Within ωB97M-V without VV10//ωB97X-D3(BJ), gaseous SnH2Ph (name: dihydrido(phenyl)tin) is found to have a magnitude of the dipole moment of 0.87 D.

Within a mean-field microkinetic model on RPBE//rev-vdW-DF2 (worse than guessing on published processes), thermal ALD of RuAl on Al-terminated RuAl(100) using Ru(acac)3 followed by AlCl3 and then H2 (doses: 10 Pa for 2 s then 100 Pa for 10 s then 100 Pa for 10 s, with 5 s purges, acac: acetylacetonate) (remark: this model missed its lab check; the model has no sink for the precursor's carbon, so any that stays limits growth; saturation is unsure, as dense layers rebuild the surface; no growth of RuAl, with solid C favoured; that may be false, as this functional puts deposition too far uphill) is found to have a net growth per cycle (GPC) of Al at 100 °C of 0.00 atoms/nm², a net growth per cycle (GPC) of Ru at 100 °C of 0.00 atoms/nm², a net growth per cycle (GPC) of Al at 200 °C of 0.00 atoms/nm² and a net growth per cycle (GPC) of Ru at 200 °C of 0.00 atoms/nm².

polar orthorhombic (Pca21) ZrO2 with La on 6.25% of the cation sites and compensating vacancies on 1.56% of the O sites ((111) film at +1% biaxial strain, one quasi-random Zr30La2O63 cell) was studied in r2SCAN+rVV10, where its Q_Bader(La), mean equals 2.14 e, its Q_Bader(Zr), mean equals 2.68 e and its Q_Bader(O), mean equals -1.35 e.

Within r2SCAN+rVV10, the reaction Hf(NMe2)4 → C8H23HfN4* + H* (by C-H scission; Hf(NMe2)4 = tetrakis(dimethylamido)hafnium) at a full inhibitor layer of butanethiol (bound by BuSH → C4H9S* + ½ H2; 5.4 per nm²) on clean Pt(111) (lateral cell area: 1.67 nm²) (remark: a surface atom is drawn up, over an unknown barrier; an unconfirmed saddle) is found to have an atoms-in-molecules (AIM) charge of the reacting Pt atom at the transition state of 0.10 e, an atoms-in-molecules (AIM) charge of the reacting C atom at the transition state of 0.49 e and an atoms-in-molecules (AIM) charge of the reacting H atom at the transition state of -0.08 e.

Within r2SCAN+rVV10, layered hexagonal (held flat) GaN with La on 8.33% of the cation sites (clamped to the wurtzite phase's (0001) plane at 0% biaxial strain, one quasi-random Ga44La4N48 cell) (remark: the same calculation in HSE06 missed its lab check) is found to have a calculated band gap Eg (counting any defect levels) of 1.99 eV.

Within HSE06 on r2SCAN geometries, an extra Mo atom in amorphous silicon oxycarbide with 9% C and no H (charge 0, mean over cells) (remark: not checked against measurements; the glass is a bond-switching model) is found to have an overall barrier to travel 10 Å from the most stable position of 3.12 eV.

A Si dangling bond (backed by three Si, a centre of the Pb family) with added H near the interface of SiO2 on Si(110) (0.8 Å into the Si from interface 2) was studied in HISS (remark: one site in one model; shallow levels aren't counted; a lower structure may be missing), where its stable defect charge state q from VBM to CBM of Si equals 0.00 e.

the gas-phase dissociative electron attachment e⁻ + WF5(SH) → WF4(SH)⁻ + F was studied in B2GP-PLYP-D3(BJ)//ωB97X-D3(BJ) (remark: not checked against measurements; a ground state's spin is unsure), where its thermochemical reaction threshold ΔE(0 K) equals 2.30 eV.